First-principles data

compound; space group; case; functional; remark; result; experiment
AgPd5; C2/m, monoclinic; -; optB88-vdW; -; average DOS within approximately ±0.2 eV of the Fermi level 1.757 states/eV per atom; -
face-centered cubic Ar; -; -; CHGNet 0.3.0+D3(BJ) (machine-learned potential); -; energy relative to hcp 0.01 meV per atom; -
MnBa2B2O6; R-3m, rhombohedral; -; PBEsol; not the ground state; me* 2.62 m_e; -
C10H10O4Te2; P-1, triclinic; at 1 GPa; HSE06+D3; -; "lattice parameter a 5.488 angstrom; length of lattice vector b 6.669 angstrom; c-axis length 8.194 angstrom; D_calc 2.669 g/cm^3; mean nearest-neighbour distance 1.198 angstrom; shortest Te–X distance (X in the first shell) 2.097 angstrom"; -
PbS; P63mc, hexagonal; (0001) in-plane biaxial strain of -1%; HSE06; -; calculated energy band gap 0.86 eV; unstrained PbS (Fm-3m): band gap 0.4 eV (298 K)
C8H10BrNO; P-1; -; HSE06+D3; doubtful; hole eff. mass (directional harmonic avg.) 6.709 m_e; -
Co7Rh; P-6m2, hexagonal; (11-20) in-plane biaxial strain of -2.4%; HSE06; -; calculated energy band gap 0.00 eV; -
SnCu2Te3; P21/m, monoclinic; -; rev-vdW-DF2; -; formation energy from the elements -0.05 eV atom⁻¹; SnCu2Te3 (phase not stated): formation enthalpy -118.7 kJ/mol (298 K, EMF)
GaTa2; I4/mmm, tetragonal; fixed Ta2Cd cell; PBEsol; -; C44 79.18 GPa; -
α-TeO2; P41212, tetragonal; (001) in-plane biaxial strain of +1%; LAK; -; "hole eff. mass (directional harmonic avg.) 2.370 m_e; median energy of optical transitions 6.713 eV; strain energy per atom 0.496 meV per atom; direction-averaged in-plane stress σip (positive for tension) 0.884 GPa"; -
Heusler AlNi2Ti; -; +1.6% biaxial strain in (001), no Poisson relaxation; MEAM (force field); -; "strain energy per atom 6.321 meV per atom; direction-averaged in-plane stress σip (positive for tension) 4.945 GPa"; -
Ru4VGe3; I4/mmm, tetragonal; -; PBEsol; -; formation energy from the elements -0.30 eV atom⁻¹; -